## CsCl-type TiZn, +1.6% biaxial strain in the (001) plane, other dimensions held
GGA-PBEsol results
lowest Γ-point phonon frequency excluding acoustic modes (imaginary reported as negative): 217.2 cm-1

## Ti3MoN2 (Imm2), +0.75% uniaxial strain along [010]
PET-OMAD-S (machine-learned potential) results
average volume per atom: 12.1 Å³/atom

## rhombohedral ScLu2AlO6 (R3)
WC results
average volume per atom: 11.7 Å³/atom

## trigonal Zn2SSe (P3m1), -3% biaxial strain in the (0001) plane
Stillinger-Weber (force field) results
ΔE vs. the undeformed cell: 19.03 meV per atom
mean in-plane stress σ∥ (positive = tensile): -5.300 GPa